DFT results

[HSE06] In vacancy with 2 added H atoms near the amorphous Al2O3/bixbyite In2O3(001) interface, in bixbyite In2O3, 3.7 Å from interface 1 (remark: one site in one model; shallow levels aren't counted): stable charge state with the Fermi level at the valence band maximum of bixbyite In2O3 = 2 e, charge state of lowest formation energy with EF at the CBM of In2O3 in the bixbyite structure = -1 e